Calculated properties

We ran HSE06 on the (11-20) surface of Al2PSb (R3m) (14.4 Å film) and found that its E_vac − E_CBM is 4.34 eV. We ran PBEsol on a (110) slab of zinc blende titanium carbide (F-43m) (14.9 Å thick layer) and found that its E_vac − E_CBM is 3.41 eV. When a (11-20) slab of trigonal ordered Sc0.5In0.25Al0.25N (P3m1) (8.7 Å thick layer) is calculated with PBE, the E_vac − E_CBM is 2.98 eV. When a (11-20) slab of trigonal ordered GaAs0.5Sb0.5 (P3m1) (4.2 Å thick layer) is calculated with HSE06+D4, the E_vac − E_CBM is 3.53 eV.